compound  symmetry  case  theory  remark  result  experimental value
RbKNaSb  P63mc  -  LDA (VWN)  -  computed smallest direct gap 0.241 eV  -
HfPt6Si4  P-6m2  -  PBEsol  -  elastic constant C33 301.5 GPa; elastic constant C44 51.19 GPa; Poisson's ratio (Hill average) 0.395; longitudinal speed of sound in a polycrystal 4.398 km/s; transverse speed of sound in a polycrystal 1.834 km/s; elastic Debye temperature 250.1 K  -
Ta7Mo  Cmmm, No. 65  -2.4% (010) biaxial strain  vdW-DF2  -  computed band gap 0.0 eV  -
PtCu3  Pm-3m, No. 221  +1% uniaxial deformation along [110]  BLYP  without LO-TO splitting  highest zone-center phonon frequency 216 cm-1  -
Hg2SiSe3S  P1, No. 1  -  LMBJ  doubtful  hole mass (harmonic mean over directions) 0.686 m_e  -
ZrTiPbN2  Cmcm, No. 63  -  LDA  -  formation energy -1.4 eV/atom  -
TiRh7  Fm-3m  +2% biaxial strain in the (001) plane  PBEsol  -  volume 14 Å³/atom  -
cubic Cs2NaAlF6  Fm-3m, No. 225  -  HSE06  -  lowest optical phonon at the zone centre (negative if imaginary) 81.62 cm⁻¹  -
Cd2SiO4  Pbam, No. 55  -  HSE06  -  density 7.000 g/cm³; mean distance to the nearest neighbour 1.933 Å; lattice constant a 5.411 Å; lattice constant b 9.561 Å; lattice constant c 2.906 Å; mean distance from Si to its 6 nearest neighbours 1.839 Å  -
NbRh2Zn  P4/mmm  -  HISS  without LO-TO splitting  highest zone-center phonon frequency 228 cm-1  -
Sr2ScNbO6  C2/m  -  PBEsol  -  static dielectric constant 44  -
hexagonal delafossite ScCuO2  -  -3% uniaxial deformation along [1-100]  HLE17  -  computed band gap 2.9 eV  unstrained ScCuO2 (phase not stated): band gap 3.5 eV
Rb2KIrO6  Fm-3m, No. 225  -  HSE06  -  onset of strong absorption (10 per μm) 2.307 eV; reflectance at 589 nm 27.23 %; refractive index at 589 nm 3.181; extinction coefficient at 589 nm 0.077; refractive index at 193 nm 1.609; extinction coefficient at 193 nm 0.000  -
Hf2RuCu  Fm-3m, No. 225  +0.8% uniaxial deformation along [110]  r2SCAN+SOC  -  volume 17 Å³/atom  -
KTaO3  Pm-3m, No. 221  Pm-3m starting model  GLLB-SC  -  computed band gap 4.4 eV  band gap 3.5 eV (perovskite)
Sc2S3  R-3, No. 148  -  SCAN+rVV10  -  volume 22 Å³/atom  -